DFT results

In2AlP2As [P3m1]; BLYP; polycrystalline shear modulus in the Voigt-Reuss-Hill approximation: 32.20 GPa; E_Hill: 80.19 GPa; elastic stiffness c11: 99.99 GPa; elastic stiffness c12: 30.84 GPa; elastic stiffness c13: 24.82 GPa
zinc-blende AlP; GFN1-xTB (tight binding); polycrystalline shear modulus in the Voigt-Reuss-Hill approximation: 38.01 GPa; E_Hill: 96.53 GPa; elastic stiffness c11: 103.2 GPa; elastic stiffness c12: 53.30 GPa; elastic stiffness c44: 50.41 GPa; Poisson's ratio from the Hill-averaged bulk and shear moduli: 0.270
Al2PdAu [Fm-3m]; PET-OMat-S (machine-learned potential); polycrystalline shear modulus in the Voigt-Reuss-Hill approximation: 19.74 GPa; E_Hill: 56.55 GPa; elastic stiffness c11: 145.6 GPa; elastic stiffness c12: 136.9 GPa; elastic stiffness c44: 46.97 GPa; Poisson's ratio from the Hill-averaged bulk and shear moduli: 0.433
Ta5VN6 [P-6]; PET-MAD-S 1.6 (machine-learned potential); polycrystalline shear modulus in the Voigt-Reuss-Hill approximation: 163.2 GPa; E_Hill: 407.7 GPa; elastic stiffness c11: 468.8 GPa; elastic stiffness c12: 218.4 GPa; elastic stiffness c13: 111.4 GPa; elastic stiffness c33: 619.5 GPa
In2AlP3 [P3m1]; PET-OMat-S (machine-learned potential); polycrystalline shear modulus in the Voigt-Reuss-Hill approximation: 35.29 GPa; E_Hill: 89.75 GPa; elastic stiffness c11: 118.0 GPa; elastic stiffness c12: 42.12 GPa; elastic stiffness c13: 34.61 GPa; elastic stiffness c33: 130.9 GPa
CuGaO2 [P3m1]; SevenNet-0 (machine-learned potential); polycrystalline shear modulus in the Voigt-Reuss-Hill approximation: 18.14 GPa; E_Hill: 51.62 GPa; elastic stiffness c11: 146.3 GPa; elastic stiffness c12: 106.8 GPa; elastic stiffness c13: 87.03 GPa; elastic stiffness c33: 150.3 GPa
In3GaAs2P2 [P-4m2]; DFT-PBE (remark: doubtful); polycrystalline shear modulus in the Voigt-Reuss-Hill approximation: 26.39 GPa; E_Hill: 67.73 GPa; elastic stiffness c11: 88.41 GPa; elastic stiffness c12: 31.91 GPa; elastic stiffness c13: 37.86 GPa; elastic stiffness c33: 77.24 GPa
CdZn2Te3 [P63mc]; PET-OMat-S (machine-learned potential); polycrystalline shear modulus in the Voigt-Reuss-Hill approximation: 17.97 GPa; E_Hill: 46.73 GPa; elastic stiffness c11: 62.85 GPa; elastic stiffness c12: 29.59 GPa; elastic stiffness c13: 22.36 GPa; elastic stiffness c33: 77.19 GPa
vacancy-ordered double perovskite Rb2TiCl6 [Fm-3m]; BLYP; polycrystalline shear modulus in the Voigt-Reuss-Hill approximation: 5.59 GPa; E_Hill: 14.47 GPa; elastic stiffness c11: 17.52 GPa; elastic stiffness c12: 8.69 GPa; elastic stiffness c44: 6.56 GPa
Ga4PAs2Sb [R3m]; SevenNet-l3i5 (machine-learned potential); polycrystalline shear modulus in the Voigt-Reuss-Hill approximation: 28.81 GPa; E_Hill: 74.59 GPa; elastic stiffness c11: 103.7 GPa; elastic stiffness c12: 43.15 GPa; elastic stiffness c13: 36.56 GPa; elastic stiffness c33: 104.5 GPa
Cd4Mn2S3Se3 [P3m1]; PET-OMat-S (machine-learned potential); polycrystalline shear modulus in the Voigt-Reuss-Hill approximation: 15.28 GPa; E_Hill: 41.55 GPa; elastic stiffness c11: 70.66 GPa; elastic stiffness c12: 42.13 GPa; elastic stiffness c13: 34.44 GPa; elastic stiffness c33: 81.07 GPa
Cd3S2Se [P3m1]; DFT-PBE; polycrystalline shear modulus in the Voigt-Reuss-Hill approximation: 16.33 GPa; E_Hill: 44.23 GPa; elastic stiffness c11: 77.41 GPa; elastic stiffness c12: 39.25 GPa; elastic stiffness c13: 34.55 GPa
beta-Sn3N4; DFT-PBEsol; polycrystalline shear modulus in the Voigt-Reuss-Hill approximation: 31.26 GPa; E_Hill: 85.91 GPa; elastic stiffness c11: 141.4 GPa; elastic stiffness c12: 107.6 GPa; elastic stiffness c13: 70.73 GPa; elastic stiffness c33: 256.1 GPa [expt.: Sn3N4 (γ, spinel, Fd-3m): shear modulus 64 GPa (nanoindentation)]
MnFeB2 [P21/m]; MACE-MPA-0 (machine-learned potential); polycrystalline shear modulus in the Voigt-Reuss-Hill approximation: 178.7 GPa; E_Hill: 424.3 GPa
K5Sr2Sb3 [I4/mmm]; MACE-MPA-0 (machine-learned potential); polycrystalline shear modulus in the Voigt-Reuss-Hill approximation: 9.57 GPa; E_Hill: 23.97 GPa; elastic stiffness c11: 32.48 GPa; elastic stiffness c12: 13.85 GPa; elastic stiffness c13: 9.07 GPa; elastic stiffness c33: 20.97 GPa
TiPtSe4 [P2/m]; rVV10; polycrystalline shear modulus in the Voigt-Reuss-Hill approximation: 19.31 GPa; E_Hill: 50.10 GPa
Zn5SSe2Te2 [R3m]; Stillinger-Weber (force field); polycrystalline shear modulus in the Voigt-Reuss-Hill approximation: 35.42 GPa; E_Hill: 93.54 GPa; elastic stiffness c11: 154.7 GPa; elastic stiffness c12: 72.63 GPa; elastic stiffness c13: 53.65 GPa; elastic stiffness c33: 122.8 GPa
TiTaHfAl9 [Fmm2]; PET-OMat-S (machine-learned potential); polycrystalline shear modulus in the Voigt-Reuss-Hill approximation: 84.48 GPa; E_Hill: 203.2 GPa; Poisson's ratio from the Hill-averaged bulk and shear moduli: 0.203; polycrystalline longitudinal sound velocity: 6.418 km s⁻¹; S-wave velocity of the polycrystalline material: 3.918 km s⁻¹; Debye characteristic temperature from elastic data: 507.6 K
Fe2Co2Pt [R3m]; EAM (force field); polycrystalline shear modulus in the Voigt-Reuss-Hill approximation: 44.88 GPa; E_Hill: 122.9 GPa; elastic stiffness c11: 250.2 GPa; elastic stiffness c12: 126.8 GPa; elastic stiffness c13: 97.41 GPa; elastic stiffness c33: 265.9 GPa
Ti4CN2 [I4/mmm]; PET-MAD-S 1.6 (machine-learned potential); polycrystalline shear modulus in the Voigt-Reuss-Hill approximation: 138.7 GPa; E_Hill: 338.8 GPa; elastic stiffness c11: 428.1 GPa; elastic stiffness c12: 104.5 GPa; elastic stiffness c13: 94.92 GPa; elastic stiffness c33: 382.3 GPa
MnRuPtNi9 [P4mm]; MACE-MPA-0 (machine-learned potential); polycrystalline shear modulus in the Voigt-Reuss-Hill approximation: 94.23 GPa; E_Hill: 245.0 GPa; elastic stiffness c11: 289.3 GPa; elastic stiffness c12: 164.5 GPa; elastic stiffness c13: 162.6 GPa; elastic stiffness c33: 279.0 GPa
TlGaTe2 [P4/mmm]; MACE-MPA-0 (machine-learned potential); polycrystalline shear modulus in the Voigt-Reuss-Hill approximation: 5.62 GPa; E_Hill: 15.89 GPa; highest Γ-point phonon frequency of the simulation cell: 81.95 cm⁻¹
CdHgSTe [P3m1]; DFT-PBE; polycrystalline shear modulus in the Voigt-Reuss-Hill approximation: 12.12 GPa; E_Hill: 32.96 GPa; elastic stiffness c11: 55.20 GPa; elastic stiffness c12: 32.70 GPa; elastic stiffness c13: 26.72 GPa; elastic stiffness c33: 71.38 GPa
BaSe [P63/mmc], relaxed at 0.5 GPa from wurtzite; DFT (r2SCAN); polycrystalline shear modulus in the Voigt-Reuss-Hill approximation: 7.53 GPa; E_Hill: 20.94 GPa; enthalpy relative to the rock-salt phase: 169.1 meV atom⁻¹